{"compound": "ZrTaS2Te2", "space_group": "P3m1", "system": "-3.6% axial strain in the [1-100] direction", "method": "r2SCAN+D3(BJ)", "mean transverse strain [%]": 0.822}
{"compound": "TiW2Al5", "space_group": "P4/mmm", "system": "+0.5% axial strain in the [110] direction", "method": "r²SCAN", "mean transverse strain [%]": -0.122}